* amorphous SiO2 with 4.1 F per nm², etch step (*O)2SiF2 + COF2(g) → (*O)SiF3 + *OCOF (COF2 breaking the Si-O back bond), at the Si that starts bonded to F at 1.56, F at 1.58, O at 1.60 and O at 1.61 Å, whose 1.61 Å bond breaks, 1.45 nm² cell: transition-state theory on HSE06-D3(BJ)//r2SCAN+rVV10 with a CCSD(T) cluster correction (remark: r2SCAN+rVV10 missed its lab check on barriers; one patch of a glass that a learned potential made; one site of one small amorphous model; the surface is metastable, as it has a lower form) log10(r/s⁻¹) for barrier crossing per vacant site from the gas at 1 Torr and 25 °C -29.3, log10(r/s⁻¹) for barrier crossing per vacant site from the gas at 1 Torr and 250 °C -16.5, log10(r/s⁻¹) for barrier crossing per vacant site from the gas at 1 Torr and 600 °C -9.4, log10 of the rate constant in s⁻¹ for reaction from the adsorbed state at 25 °C -23.2, log10 of the rate constant in s⁻¹ for reaction from the adsorbed state at 250 °C -8.6, log10 of the rate constant in s⁻¹ for reaction from the adsorbed state at 600 °C -0.9